First-principles data

Hf3ZrSe4Te4, sheet, +1.5% biaxial strain in its plane
functional: PET-OMat-S (machine-learned potential)
energy relative to the unstrained cell: 3.813 meV/atom
mean in-plane stress, positive in tension: 0.925 N/m

BaCaTiNbO6 (P4mm), at 10 GPa
functional: PBEsol
density of states at the Fermi level: 0.193 states/eV per atom

ordered MoSe0.5Te1.5 (P3m1), (0001) plane strained biaxially by -0.75%
functional: rev-vdW-DF2
electron effective mass: 0.48 m_e

CuH4CoO4 (P-1), under uniaxial strain of +1.6% in the [100] direction, other dimensions fixed
functional: rVV10
largest spin moment on one atom: 2.543 μB
energy relative to the unstrained cell: 0.614 meV/atom
uniaxial stress, positive in tension: 1.496 GPa

ZrTi4N5 (I4/m), -1% biaxial strain in the (001) plane
functional: MACE-MPA-0 (machine-learned potential)
volume: 10.0 Å³/atom

Sn2CGe (Pmn2_1)
functional: PET-MAD-S 1.6 (machine-learned potential)
bulk modulus: 78 GPa

intermetallic Be12V (I4/mmm), (001) plane strained biaxially by +1%
functional: LDA (VWN)
density of states within about 0.4 eV of the Fermi level: 0.242 states/eV per atom
spin polarisation near the Fermi level: 0.21 %
largest spin moment on one atom: 0.262 μB

Cu3Au-type TaIr3, (001) plane strained biaxially by +2.25%
functional: r2SCAN
density of states within about 0.2 eV of the Fermi level: 0.340 states/eV per atom
mean Fermi velocity: 6.288 10⁵ m/s
energy relative to the unstrained cell: 26.80 meV/atom
mean in-plane stress, positive in tension: 12.40 GPa

intermetallic NiCuAl2 (P4/mmm)
functional: PBE
lattice constant a: 2.935 Å
lattice constant c: 5.891 Å
density: 5.768 g/cm³
mean distance to the nearest neighbour: 2.525 Å

ordered Al0.75Ga0.25N (P3m1)
functional: PBE
density: 3.922 g/cm³
mean distance to the nearest neighbour: 1.916 Å
lattice constant a: 3.152 Å
lattice constant c: 10.17 Å
mean distance from the Al site to its 4 nearest neighbours: 1.913 Å

ordered InTe0.25Se0.25S0.5 (P3m1)
functional: PET-MAD-S 1.6+D3(BJ) (machine-learned potential)
bulk modulus: 29 GPa

TaPtSi2 (tantalum platinum silicide) (Pmn2_1)
functional: r2SCAN
formation energy: -0.34 eV/atom

InBNP (P-6m2)
functional: LDA
remark: doubtful: it includes the strain energy of another functional's geometry
formation energy: 2.07 eV/atom

cubic indium nitride, (001) plane strained biaxially by -2.4%
functional: PET-MAD-S 1.6 (machine-learned potential)
lowest optical phonon at the zone centre (negative if imaginary): 459.9 cm⁻¹

SrCr2Mn2O8 (strontium chromium manganese oxide) (C2/m)
functional: r2SCAN
magnetic moment: 0.92 μB/atom

intermetallic Pd3CuSn4 (P-3m1)
functional: PBE
lowest optical phonon at the zone centre (negative if imaginary): 62.29 cm⁻¹

InCuO (indium copper oxide) (P-42m)
functional: AM05
computed band gap: 0.00 eV

Ga3PAsBi (Imm2)
functional: MACE-MPA-0 (machine-learned potential)
lowest optical phonon at the zone centre (negative if imaginary): 50.35 cm⁻¹

cubic RbCdF3 (Pm-3m)
functional: SevenNet-0 (machine-learned potential)
volume: 18.3 Å³/atom

ordered NaPbCl1.5I1.5 (P-4m2), at 1 GPa
functional: PBE
change in volume: -5.281 %

BaPt5 (P6/mmm), +0.75% biaxial strain in the (0001) plane
functional: r2SCAN
strain normal to the (0001) plane: -0.607 %

LaYAl2O6 (lanthanum yttrium aluminum oxide) (R32), (0001) plane strained biaxially by +2%
functional: PBEsol
hole mass (harmonic mean over directions): 0.958 m_e

intermetallic FeMn3PtNi3 (P-4m2)
functional: PBEsol
density of states within about 0.2 eV of the Fermi level: 1.022 states/eV per atom
spin polarisation near the Fermi level: 17.18 %
largest spin moment on one atom: 3.120 μB

GeZn2PSb (P4mm), at 1.5 GPa
functional: vdW-DF-cx
density of states within about 0.2 eV of the Fermi level: 0.321 states/eV per atom